HSE06 predicts that U2N2Se (space group P-3m1) has a theoretical smallest direct gap of 1.13 eV.
r²SCAN+rVV10 gives C12H12CoN10O2 (space group Aea2) a Vzz(Co) of -17.1 ×10²¹ V/m², an electric field gradient asymmetry η at the cobalt nucleus of 0.43, a Co NQCC (absolute value) of 174 MHz and a highest Co NQR frequency of 36.5 MHz.
r2SCAN predicts that Pm6UO12 (space group #148) has an electron effective mass mn* (density of states) of 21 m_0, a NC (300 K) of 2.5e+21 per cm³, an energy distance from the lowest conduction band to the next of 0.71 eV, a mh* of 4.0 m_0, a hole DOS mass mdh of 14 m_0 and a VB effective density of states at room temperature of 1.4e+21 per cm³.
r2SCAN predicts that Ni5PdZn6 (space group #65) has a V/N of 12.0 Å^3/atom.
r2SCAN predicts that La3Mg2Ag (space group #123) has a V/N of 30.1 Å^3/atom.
r2SCAN gives Ag6Zn4Al (space group #63) a ⟨ε2^inter⟩ (800–2500 nm) of 29.
r2SCAN predicts that Sc2Zr3NbN6 (space group #12) has a mean Bader atomic volume of scandium of 8.7 Å³, a mean Bader atomic volume of zirconium of 11.1 Å³, a mean Bader atomic volume of niobium of 12.4 Å³ and a mean Bader atomic volume of nitrogen of 12.6 Å³.
r2SCAN predicts that Sc2InGa (space group #51) has a mean Bader atomic volume of scandium of 12.9 Å³, a mean Bader atomic volume of indium of 29.4 Å³ and a mean Bader atomic volume of gallium of 26.7 Å³.
r2SCAN predicts that SrTe3O8 (space group #15) has an energy separation between the two highest valence bands of 0.00 eV.
HSE06 gives KAgZrSe3 (space group #63) a theoretical bandgap energy of 1.09 eV.
r²SCAN+rVV10 predicts that Pd5RhSe12 (space group C2/m) has an avg. Bader charge (Pd) of 0.29 e, an avg. Bader charge (Rh) of 0.33 e and an avg. Bader charge (Se) of -0.15 e.
r²SCAN+rVV10 gives C7H3NO4Pb (space group #14) a hole DOS mass mdh of 7.8 m_0, a VB effective density of states at room temperature of 5.5e+20 per cm³ and an energy separation between the two highest valence bands of 0.00 eV.